DFT results

Formula  System  Method  Remark  Forward reaction barrier, E<sub>a</sub>,fwd [eV]  E<sub>b</sub>,rev referenced to the adsorbed products [eV]  Overall energy barrier including desorption (largest rise from any state to a later one) [eV]
hydroxylated HfO<sub>2</sub> (monoclinic) (-111), 2.3 terminal + 2.3 bridging OH/nm^2  reaction O-Hf(NMe2)3* → O-Hf(NMe2)(NMeCH2)* + HNMe2 (hydrogen transfer between ligands; following O-H* + Hf(NMe2)4 → O-Hf(NMe2)3* + HNMe2; the grafted Hf is bonded to two O of the surface), in-plane supercell area 1.31 nm²  RPBE//r2SCAN+rVV10  not checked against measurements  1.56  0.54  1.56